DFT results

monoclinic Ca$_2$VN$_3$ (space group #15) was studied in GGA-PBEsol, where its lowest optical phonon at the zone centre (negative if imaginary) equals -255.4 cm⁻¹.